Simulation summary

r²SCAN run on PdNi9Mn2 [P4/mmm] finished: elastic stiffness C11 = 268 GPa, elastic stiffness C12 = 160 GPa, elastic stiffness C13 = 155 GPa, elastic stiffness C33 = 269 GPa, elastic stiffness C44 = 131 GPa, elastic stiffness C66 = 139 GPa